Task: estimate the r2SCAN+U result for the (100) surface of magnesium molybdenum oxide MgMo2O4 [Fd-3m] (terminated by a half-occupied layer of Mo2O4 over Mg, from the bulk band edges).
Answer: ionization potential (IP) 5.77 eV

Task: estimate the r2SCAN+rVV10 with HSE06 band edges result for F(Te) in bismuth scandium telluride BiScTe3 [R3m] (Wyck. 3a, frac. coords. 0 0 0.82).
Answer: transition level (−/+) above Ev 0.90 eV and transition level (−/+) below Ec 0.38 eV

Task: estimate the r2SCAN result for the (101) surface of D022 Pd3V (terminated by a half-occupied layer of Pd over Pd and V).
Answer: surface energy γ 2.07 J m⁻²

Q: What does HSE06 give for a random alloy of Cu2CdSi0.625Ge0.375S4 [Pmn2_1]?
A: The calculated electronic band gap is 2.05 eV.

Q: What does HSE06 give for the (10-17) surface of sodium niobium nitride NaNbN2 [R-3m] (terminated by a half-occupied layer of Na over N, from the bulk band edges)?
A: The electron affinity (EA) is 1.73 eV.

Task: estimate the r2SCAN result for the (101) surface of SrCaPd2Zn intermetallic [Imm2] (terminated by a half-occupied layer of Zn over Ca and, on the other side, terminated by a half-occupied layer of Zn over Sr).
Answer: surface energy averaged over both terminations 0.88 J m⁻² and average tensile surface stress (τ11 + τ22)/2 1.2 N/m

Task: estimate the r2SCAN+rVV10 with HSE06 band edges result for Ba on Te's site in BaTeS3 [Pnma] (in the growth that favours it most) (remark: further charges may be stable).
Answer: midgap formation energy 2.53 eV

Q: What does r2SCAN with HSE06 band edges give for Si(Hf) in HfO9Si3Sr [P-6c2]?
A: The number of unpaired spins in charge state +1 is 1 and the number of unpaired spins in charge state 0 is 0.00.